Task: estimate the ωB97M-V//ωB97X-D3(BJ) result for the gas-phase dissociation Ru(allyl)Br(CO)2⁻ → RuBr(CO)2⁻ + allyl (remark: not checked against measurements).
Answer: dissociation energy at 0 K 1.76 eV

Q: What does ωB97M-V/SMD//B3LYP-D4 give for Ga–As bond cleavage in Ga(OH)2(H2O)-AsH2 (a cluster model of GaAs) by OH⁻ in aqueous solution (3 additional explicit water molecules, 1 M etchant, hydrolysis) (remark: this method missed its lab check; the metal has fewer neighbors than in many solids, so may react far more easily than its film; the metal may hold too few waters; ωB97M-V's barriers on metals are below measured ones)?
A: The ΔE‡_elec(gas) contribution to ΔG‡ (25 °C) is 76.8 kJ mol⁻¹, the continuum solvation term of the activation Gibbs energy ΔG‡ at 25 °C is 12.2 kJ mol⁻¹, the zero-point energy contribution to the Gibbs free energy of activation at 25 °C is -5.4 kJ mol⁻¹, the thermal enthalpy contribution to the Gibbs free energy of activation at 25 °C is -0.8 kJ mol⁻¹ and the −TΔS‡ at 25 °C is -0.1 kJ mol⁻¹.

Q: What does scalar-relativistic ωB97M-V give for a single gas-phase pair of neutral Y and Sb atoms (lowest state found, E(AB) − E(A) − E(B)) (remark: not checked against measurements)?
A: The interatomic potential energy U(r) at r = 1.3 Å is 77.03 eV, the interatomic potential energy U(r) at r = 1.4 Å is 52.89 eV, the interatomic potential energy U(r) at r = 1.5 Å is 36.21 eV, the interatomic potential energy U(r) at r = 1.6 Å is 24.47 eV, the interatomic potential energy U(r) at r = 1.8 Å is 10.81 eV and the interatomic potential energy U(r) at r = 2 Å is 3.660 eV.

Q: What does r²SCAN on r²SCAN+rVV10 geometries give for a surface Ir atom (bonded to 9 Ir, and to I of the adsorbate; 1.3 Å below the adsorbate-free surface's top heavy atom; one of 3 alike) beside reacted HI (split into I (on Ir) and H (on O)) on Ir(111), with a quarter layer of O in fcc hollows (2×2) (coverage 0.98 per nm²) (remark: other products may be lower)?
A: The Q_Bader of Ir (ground state) is -0.04 e, the net Bader charge of the core-ionized iridium atom, core-hole charge included is -0.19 e and the range (max − min) of Ir 4f7/2 shifts over like atoms in the initial-state approximation is 0.29 eV.

Task: estimate the rev-vdW-DF2 result for an adlayer of CH2CHCH2 on Pt(111) (1.29 nm² cell) (remark: a forced packing, past saturation).
Answer: surface work function at 7.0 adsorbates/nm² 4.23 eV and Bader net charge per adsorbed species (mean) at 7.0/nm² -0.06 e

Task: estimate the harmonic transition-state theory on r²SCAN+rVV10//rev-vdW-DF2 result for C2H2* → 2 CH* on Si-terminated NiSi2(111) (remark: the same calculation in rev-vdW-DF2 missed its lab check on barriers; a much lower path may exist).
Answer: log₁₀ of the forward rate constant k_f (s⁻¹) at 200 °C -11.0, log₁₀ of the forward rate constant k_f (s⁻¹) at 300 °C -6.8, log₁₀ of the forward rate constant k_f (s⁻¹) at 400 °C -3.7, log10 of the reverse rate constant in s⁻¹ at 300 °C, per site at unit coverages 5.4 and log10 of the reaction probability per incident gas molecule at 300 °C -6.0

Task: estimate the PBEsol result for rhodium cluster (n = 6) on a bare monoclinic-phase HfO2(-111) substrate (putative global minimum, unreacted with the surface) (remark: the same calculation in r2SCAN+rVV10 missed its lab check).
Answer: E_f/atom, referenced to the bulk metal 1.98 eV, mean adsorption energy per atom relative to free atoms (positive = exothermic) 4.69 eV, E_frag (4 + 2 atoms, fragments adsorbed) 2.06 eV and E_frag (3 + 3 atoms, fragments adsorbed) 3.38 eV

Task: estimate the PBE0-D3(BJ) result for the gas-phase reaction Pb(NMe2)2 → PbH(NMe2) + MeN=CH2.
Answer: size of the imaginary frequency along the reaction coordinate at the transition state 730 1/cm, TS C-H bond distance (cleaving bond) 1.674 angstrom, TS Pb-N bond distance (cleaving bond) 2.487 angstrom and Pb-H distance of the forming bond at the TS 1.980 angstrom

Task: estimate the BEEF-vdW + harmonic transition-state theory on rescaled rev-vdW-DF2 geometries and vibrations result for upward diffusion of subsurface nitrogen at the Al/Sc-terminated (111) facet of Al3Sc (most weakly bound atom of a 4.6 atoms/nm² N adlayer (4 per cell), the rest remaining adsorbed, from its most stable site at a depth of 2.15–4.3 Å to its most stable subsurface site within 2.15 Å of the surface) (remark: not checked against measurements).
Answer: decadic logarithm of the 200 °C rate coefficient in s⁻¹ 2.4, decadic logarithm of the 300 °C rate coefficient in s⁻¹ 4.3 and decadic logarithm of the 400 °C rate coefficient in s⁻¹ 5.6

Q: What does r²SCAN + a wind-force scattering model give for the hop of a host Zr atom into an adjacent Zr vacancy in Zr3Al (space group Pm-3m, cubic) (jump vector (0.5, 0, 0.5) in fractional coordinates, jump length 3.1 Å) (remark: this method missed its lab check; its sign is often wrong in transition metals)?
A: The wind effective charge–resistivity product K for current along the hop direction (negative if the atom is pushed with the electrons) is 161 micro-ohm cm.

Q: What does PBE0-D3(BJ)//ωB97X-D3(BJ) give for the gas-phase dissociative electron attachment e⁻ + Si(nBu)F3 → SiF3 + nBu⁻ (remark: not checked against measurements)?
A: The thermodynamic threshold (T = 0 K) is 4.22 eV.

Q: What does PBEsol give for the band of the antisymmetric Si-O stretch of OH bonded to Si (mixed with the motion of the slab's own bonds; one mode per cell) on amorphous SiO2 with 2.1 OSiMe3 and 2.1 OH per nm² (1.5 nm² cell) (remark: not checked against measurements; one small patch, and a learned potential made the glass)?
A: The out-of-plane IR intensity per cell is 8.6 km/mol.

Q: What does r2SCAN give for Al at the symmetric [1-100] tilt grain boundary with (11-24) boundary plane in hcp Ru (one Ru atom replaced by solute per 0.65 nm² of GB, 1.8 Å from the boundary plane) (remark: this method missed its lab check)?
A: The E_seg relative to a substitutional site in bulk Ru (negative if bound) is -0.17 eV.

Task: estimate the r²SCAN+rVV10//rev-vdW-DF2 result for the reaction CH3CH2OH* + F* → CH3CH2O* + HF* on Mo(110) (remark: the same calculation in rev-vdW-DF2 missed its lab check; a lower minimum lies just before the saddle).
Answer: activation energy E_a (reference: reactants adsorbed separately) 0.48 eV

Task: estimate the transition-state theory on RPBE//r²SCAN+rVV10 result for the reaction AsH3(g) + H* → AsH2* + H2(g) (exchange with a surface group; the two bonds swap partners) at a surface Si atom on H-terminated Si(110) (lateral cell area of 1.25 nm²) (remark: not checked against measurements).
Answer: log10 of the gas-surface reaction rate in s⁻¹ per free site at a reactant gas pressure of 1 Torr and 400 °C -13.7, log10 of the gas-surface reaction rate in s⁻¹ per free site at a reactant gas pressure of 1 Torr and 600 °C -9.8, log10 of the gas-surface reaction rate in s⁻¹ per free site at a reactant gas pressure of 1 Torr and 800 °C -7.3 and log10 of the gas-surface reaction rate in s⁻¹ per free site at a reactant gas pressure of 1 Torr and 1000 °C -5.5

Q: What does r²SCAN molecular dynamics give for one impact of a neutral 5 eV Cl atom on monolayer MoS2 (normal incidence, impact parameters 1.44 and 1.89 Å to two top-layer S atoms, slab at 0 K, depth measured from the topmost host atom, positive inward) (remark: one trajectory, not a mean)?
A: The change in potential energy ΔU at t = 89.7 fs is 1.09 eV, the change in potential energy ΔU at t = 108.2 fs is 1.50 eV, the change in potential energy ΔU at t = 127.2 fs is 1.97 eV, the change in potential energy ΔU at t = 147.3 fs is 1.21 eV and the change in potential energy ΔU at t = 190.8 fs is 1.85 eV.

Q: What does LAK give for BaAg (space group Pnma, orthorhombic) (structure optimized with r2SCAN, axes chosen so that a > c > b)?
A: The specific Sharvin conductance, (001) plane is 0.231 ×10¹⁵ S/m², the specific Sharvin conductance, (100) plane is 0.209 ×10¹⁵ S/m², the specific Sharvin conductance, (010) plane is 0.265 ×10¹⁵ S/m², the specific Sharvin conductance, (110) plane is 0.258 ×10¹⁵ S/m², the specific Sharvin conductance, (101) plane is 0.230 ×10¹⁵ S/m² and the specific Sharvin conductance, (011) plane is 0.258 ×10¹⁵ S/m².

Q: What does transition-state theory on rev-vdW-DF2//r²SCAN+rVV10 give for the reaction [C4H10N]* + Hf(NMe2)4 → NMe2* + [C4H10N]Hf(NMe2)3 (Hf(NMe2)4 = tetrakis(dimethylamido)hafnium) at a full inhibitor layer of butylamine (bound by BuNH2 → C4H10N* + ½ H2; 6.1 per nm²) on clean copper (111) surface (supercell area 1.48 nm², p_gas = 10 Pa) (remark: not checked against measurements; a surface atom is drawn up, over an unknown barrier; an inhibitor lifts off the surface, over an unknown barrier; from a constrained structure, not a true saddle; includes a rearrangement of the surface; the final products' energy is unknown; the top may be a constrained point on the way into the layer; with estimated vibrations)?
A: The log10 of the net turnover frequency in s⁻¹ at 150 °C, neglecting competing reactions is -36.9, the log10 of the net turnover frequency in s⁻¹ at 250 °C, neglecting competing reactions is -30.9 and the log10 of the net turnover frequency in s⁻¹ at 350 °C, neglecting competing reactions is -26.8.

Q: What does HISS give for interstitial H in a non-crystalline In-Ga-Zn mixed oxide (In:Ga:Zn = 3:2:1 by moles of metal) (remark: a learned potential made the glass; not checked against measurements; in r2SCAN it would probably ionise first at some sites)?
A: The std. dev. of the lowest single-hop energy barrier over sites, H migration among metal sites, charge state -1 is 0.44 eV.

Q: What does PBEsol on HSE06 geometries give for Ni on Si's site in 4H-SiC (space group P63mc) (4H polytype, charge -1, spin 3/2, on the hexagonal site of Si, about C3v symmetry, nucleus: C with 4 Si at 1.88 to 1.90 Å, 4.77 Å from the atom with the most spin, mean of 3 alike)?
A: The isotropic ¹³C hyperfine coupling constant is 2.80 MHz, the axial component b of the carbon-13 hyperfine tensor (A∥ = a + 2b) is 0.63 MHz and the Voronoi spin population of the atom is 0.016 electrons.

Task: estimate the r²SCAN-D4//ωB97X-D3(BJ) result for the electron-induced fragmentation of gas-phase HCl into H⁺, a neutral chlorine atom and 2 outgoing electrons (remark: not checked against measurements).
Answer: thermodynamic threshold (T = 0 K) 17.96 eV

Task: estimate the B3LYP-D4/C-PCM result for the first transition state in the aqueous cleavage of the Al-O bond of Al(OH)F(H2O)-OAl(OH)2(H2O) (a cluster model of Al2O3) by H2O2 (keeping its O-O bond) (3 further explicit waters, etchant at 1 mol/L, a path on which the metal first binds the new group; at this point: Al-O forms).
Answer: Al–O distance to the leaving group 1.895 angstrom, magnitude of the imaginary wavenumber 62 1/cm, length of the partially formed Al-O bond 2.573 angstrom and angle between the forming bond and the leaving-group bond 82 deg

Task: estimate the PBE0-D3(BJ)/SMD//B3LYP-D4 with no outer waters and a literature proton hydration energy result for the aqueous equilibrium C6H7NO6²⁻ ⇌ C6H6NO6³⁻ + H⁺ (ligand, in any protonation state: nitrilotriacetate) (remark: the same calculation in ωB97M-V/SMD missed its lab check; the method's mean absolute error on like measurements is 3.8 log units).
Answer: −log₁₀ K_a (T = 25 °C) 18.0

Q: What does r²SCAN+rVV10 give for the Pd(111)/w-ZnO(0001)/Pd(111) capacitor in short circuit (8 cation planes thick, fcc Pd strained to fit the film, abrupt single-domain model, at the interface that the polarization points away from) (remark: not checked against measurements)?
A: The interlayer spacing between the last cation layer of the film and the first electrode layer is 2.66 angstrom, the buckling of the first electrode layer is 0.17 angstrom, the total Bader charge in the interface-side half of the electrode slab is 2.26 e/nm², the mean O Bader charge (outermost O sites of the film) is -1.16 e and the maximum height of the film's O atoms above its outermost cation plane is 0.59 angstrom.

Task: estimate the r²SCAN with HSE06 band edges result for Pd on the Zn site (Pd(Zn)) in wurtzite zinc oxide (each chemical potential set to the energy per atom of the pure element) (remark: not checked against measurements).
Answer: midgap formation energy 4.14 eV and most stable charge state with the Fermi level at midgap 1 e

Q: What does PBE0-D3(BJ)//ωB97X-D3(BJ) give for the gas-phase dissociative electron attachment e⁻ + GeH2I2 → GeH2I⁻ + I (remark: not checked against measurements)?
A: The thermodynamic threshold (T = 0 K) is 0.27 eV.

Q: What does HSE06 give for interstitial H in non-crystalline Ga-Zn oxide of metal ratio Ga:Zn = 1:2 (1-Ga environment, 3-site mean) (remark: a learned potential made the glass; not checked against measurements; in r2SCAN it would probably ionise first at some sites; a larger cell would probably lower r2SCAN's barrier at some sites)?
A: The minimum one-step migration barrier of H from a metal cation to a lattice oxygen, giving OH, in the -1 charge state is 1.62 eV.

Task: estimate the RPBE//r²SCAN+rVV10 result for the reaction Mo(cht)(CO)3 → C10H7MoO3* + H* (by C-H scission; Mo(cht)(CO)3 = tricarbonyl(cycloheptatriene)molybdenum) on bare C54-TiSi2(001) (1.57 nm² cell) (remark: r2SCAN+rVV10 missed its lab check on barriers; a lower path may exist; a lower, reacted state exists; includes a rearrangement of the surface; other bonds change too; the adsorbed molecule has a nearly broken bond; the slab has a lower form).
Answer: E_a from the adsorbed state 1.44 eV

Task: estimate the PBEsol result for lithium- and phosphorus-codoped wurtzite GaN, with 4.17% and 4.17% of cation sites occupied, respectively (no applied stress, one SQS realization with cell contents Ga44Li2P2N48) (remark: not checked against measurements).
Answer: basal-plane static dielectric constant at fixed strain 10.57 and ε_∥(0) for E ∥ c at fixed strain 11.60

Task: estimate the r²SCAN+rVV10 result for polar orthorhombic (Pca21) HfO2 with In on 6.25% of the cation sites and compensating vacancies on 1.56% of the O sites (stress-free, one quasi-random Hf30In2O63 cell) (remark: not checked against measurements).
Answer: ε_∞ (mean) 4.69

Task: estimate the scalar-relativistic CCSD(T) result for a single gas-phase pair of neutral Cd and Ta atoms (lowest electronic state found, head-on collision, vs. center-of-mass energy) (remark: not checked against measurements).
Answer: r_min(E = 300 eV) 0.968 angstrom

Q: What does r2SCAN give for V_O with added Cl near the a-Al2O3/a-In3GaZn2O8 interface (0.4 Å into the a-In3GaZn2O8 from interface 1) (remark: one site in one model; a lower structure may be missing; not checked against measurements)?
A: The ΔE of the passivation reaction with Cl2 molecules as reference, E_F = midgap of a-In3GaZn2O8 (ΔE < 0 exothermic) is -0.89 eV and the ΔE_pass for HCl → passivated defect + 1/2 H2, E_F at midgap of a-In3GaZn2O8 (negative = exothermic) is 0.08 eV.